Simulation summary

Crystal  Space group  Theory  Static dielectric constant
orthorhombic DySBr  Pmmn  r2SCAN+D4  9.7